| Crystal | Symmetry | Case | Method | Remark | Result |
|---|---|---|---|---|---|
| Ag2Cd3Sn | C2/m | - | optB88-vdW | - | density of states within about 0.2 eV of the Fermi level 0.329 states/eV per atom |
| ZrTiGe | P-62m | 5 GPa | DFT (r2SCAN) | - | density of states within about 0.2 eV of the Fermi level 0.568 states/eV per atom |
| La2W | I4/mmm | - | DFT (r2SCAN) | - | density of states within about 0.2 eV of the Fermi level 1.195 states/eV per atom; mean Fermi velocity 3.422 10⁵ m/s |
| CaLaSn4 | F-43m | - | DFT (r2SCAN) | doubtful | density of states within about 0.2 eV of the Fermi level 0.644 states/eV per atom |
| TiMoCo3Pt3 | P-4m2 | fixed TiMoCo3Al3 cell | DFT (r2SCAN) | - | density of states within about 0.2 eV of the Fermi level 0.708 states/eV per atom; spin polarisation near the Fermi level -42.59 %; largest spin moment on one atom 1.634 μB |
| monteponite (CdO) | - | - | LDA+U | - | density of states within about 0.2 eV of the Fermi level 0.215 states/eV per atom; mean Fermi velocity 2.384 10⁵ m/s; shear modulus (Hill average) 51.21 GPa; Young's modulus (Hill average) 139.1 GPa; elastic constant C11 240.4 GPa; elastic constant C12 124.8 GPa |
| Ta4IrZn3 | Pmmm | - | DFT (LDA) | - | density of states within about 0.2 eV of the Fermi level 0.523 states/eV per atom |
| Zr3S3Se2Te | P3m1 | +1.6% biaxial strain in the (0001) plane | sX-LDA | - | density of states within about 0.2 eV of the Fermi level 0.171 states/eV per atom |
| Sc2PdSb3 | P-4m2 | biaxial ε∥ = +1.5%, (001) plane | SCAN | - | density of states within about 0.2 eV of the Fermi level 0.657 states/eV per atom |
| Rb3RhO4 | I4/mmm | -3% [100] uniaxial strain | PBEsol+SOC | - | density of states within about 0.2 eV of the Fermi level 0.547 states/eV per atom; largest spin moment on one atom 0.882 μB; largest orbital moment on one atom, in size 0.008 μB |
| NiIn2S4 | I-4 | - | DFT-PBEsol | - | density of states within about 0.2 eV of the Fermi level 0.632 states/eV per atom; spin polarisation near the Fermi level -70.21 %; largest spin moment on one atom 1.093 μB |
| Ti2Cu3 | I4/mmm | - | DFT (r2SCAN) | - | density of states within about 0.2 eV of the Fermi level 0.537 states/eV per atom; spin polarisation near the Fermi level -18.56 %; largest spin moment on one atom 0.518 μB |
| AgNiS2 | P63/mmc | biaxial ε∥ = +1.5%, (0001) plane | PBEsol+SOC | - | density of states within about 0.2 eV of the Fermi level 0.670 states/eV per atom |
| 1T-PtSe2 | P-3m1 | sheared by +2.25% between the [1-100] and [11-20] axes | r2SCAN+D3(BJ) | - | density of states within about 0.2 eV of the Fermi level 0.159 states/eV per atom; mean Fermi velocity 3.412 10⁵ m/s; energy relative to the unstrained cell 2.076 meV/atom; shear stress 1.413 GPa |
| NiAu5Ag2 | I4/mmm | - | r2SCAN+rVV10 | - | density of states within about 0.2 eV of the Fermi level 0.393 states/eV per atom |
| Sc2AsS | R-3m | - | DFT-PBEsol | - | density of states within about 0.2 eV of the Fermi level 0.372 states/eV per atom; mean Fermi velocity 6.224 10⁵ m/s |
| Ti2CoNi2Si4 | P-3m1 | - | MVS | - | density of states within about 0.2 eV of the Fermi level 0.630 states/eV per atom |
| IrRuZnGa | F-43m | - | OFR2 | - | density of states within about 0.2 eV of the Fermi level 0.937 states/eV per atom; mean Fermi velocity 4.320 10⁵ m/s |
| MnHg3Se4 | P-43m | +1% biaxial strain in (111), no Poisson relaxation | AM05+SOC | - | density of states within about 0.2 eV of the Fermi level 0.051 states/eV per atom; largest spin moment on one atom 4.150 μB; largest orbital moment on one atom, in size 0.013 μB |
| Pu | Fddd | - | LDA+SOC | doubtful: it relaxed to a cell whose proportions differ from the given one's by over 8% | density of states within about 0.2 eV of the Fermi level 1.835 states/eV per atom; mean Fermi velocity 1.964 10⁵ m/s |
| Pt2AuAl | P4/mmm | - | MS1 | - | density of states within about 0.2 eV of the Fermi level 0.272 states/eV per atom |
| CrSi | P213 | +3% biaxial strain in the (111) plane, other dimensions held | DFT (r2SCAN) | doubtful: the average over energy may be far from the value at the Fermi level itself, and can even change the other way | density of states within about 0.2 eV of the Fermi level 1.049 states/eV per atom |
| Zr3Ti3GaBi2 | P-62m | +2.4% biaxial strain in (0001), no Poisson relaxation | vdW-DF3-opt2 | - | density of states within about 0.2 eV of the Fermi level 0.408 states/eV per atom |
| TiTa2W5 | Pm | - | DFT (r2SCAN) | - | density of states within about 0.2 eV of the Fermi level 0.805 states/eV per atom |